Simulation summary

wurtzite gallium nitride, Al_Ga-B_Ga complex, charge +1, spin 1/2, about Cs symmetry, nucleus: N with 1 Al at 1.89 Å and 3 Ga at 1.95 to 1.96 Å, 2.89 Å from the atom with the most spin / DD-PBE0 on HSE06 geometries / isotropic part of the nitrogen-14 hyperfine tensor 4.07 MHz / ¹⁴N anisotropic hyperfine constant b (A∥ = a + 2b) 2.54 MHz / ¹⁴N nuclear quadrupole coupling constant -0.77 MHz / atomic spin population (Voronoi partitioning) 0.044 electrons
A-type lanthana, vanadium dopant on a La site, net spin 2 μB at charge 0 and 3 μB at charge -1 / HISS (remark: the host also self-traps holes; such values missed their lab check) / vertical transition energy for radiative hole capture, initial charge state -1 2.25 eV